First-principles data

1. α-Al2O3 (space group R-3c), Mg on Al's site next to interstitial H, charge +1, spin 1/2, about C1 symmetry, nucleus: Al with 6 O at 1.85 to 1.95 Å, 1.92 Å from the atom with the most spin: DD-PBE0 on HSE06 geometries (remark: this charge is never the stable one; the isotropic part lacks core polarization) a_iso(²⁷Al) -17.1 MHz, axial part b of the aluminum-27 hyperfine interaction (A∥ = A_iso + 2b) 1.08 MHz